DFT results

When CuAgB₂S₄ in I-4, no. 82 is calculated with mBJ, the mean electron effective mass is 0.52 m_e.
When the (11-20) surface of CuAlSe2 in R3m (5.9 Å film) is calculated with DFT-r2SCAN, the ionization energy is 5.18 eV.
We ran PBEsol+DMFT on Mg₃CrPt₁₂ in P4/mmm, no. 123 and found that its largest lasting moment of a d shell in the paramagnet is 3.601 μB and its largest instantaneous moment of a d shell is 3.833 μB.
We ran AM05 on neutral P on the Ni site in MgNi₄P₂ in P4₂/mnm, no. 136 (cell size N_atoms = 28) and found that its density of states within about 0.4 eV of the Fermi level is 0.525 states/eV per atom.